Computed values

compound  space group  system  functional  remark  result  observed
strontium bismuth niobium oxide (Sr2BiNbO6)  R3  neutral O self-interstitial (O_i), 30-atom cell  r²SCAN  -  maximum displacement of a host atom from its unrelaxed position 1.240 angstrom  -
indium aluminum nitride (In3AlN4)  R-3m  -  r²SCAN  -  cell parameter a 3.184 angstrom; length of lattice vector c 31.49 angstrom; mass density 7.701 g/cm3; nearest-neighbor distance averaged over all atoms 2.235 angstrom; minimum interatomic distance 2.142 angstrom  -
molybdenum gallium carbide (Mo2Ga2C)  P63/mmc  As at the Ga position (As_Ga), 1 in 16  PBEsol  doubtful  substitutional energy -0.07 eV  -
NbW6Mo  P4/mmm  neutral W vacancy (site 2 of 3), 32-atom cell, from the pure elements  r²SCAN  -  ΔEf 4.79 eV  -
strontium bismuth selenide (Sr3Bi2Se6)  R-3m  -  SCAN+rVV10  -  calculated max. energy gap near EF 0.859 eV; calculated occupied-unoccupied gap 0.859 eV  -
titanium vanadium nitride (TiVN)  P3m1  (11-20)-oriented surface, 4.3 Å film  r²SCAN  -  WF 3.33 eV  -
UO3  P212121  (100) surface, 10.4 Å film  HISS  -  calculated electronic band gap 4.63 eV  bulk UO3 (phase not stated): band gap 2.3 eV
Sc2TeSe  P63/mmc  (11-20)-oriented surface, 9.7 Å film  r²SCAN  -  specific surface energy 0.88 J/m2  -